Computed values

| crystal | space group | functional | harmonic mean of the directional hole effective masses [mₑ] |
|---|---|---|---|
| trigonal Sc2AlN3 | P-3m1 | PBEsol | 0.426 |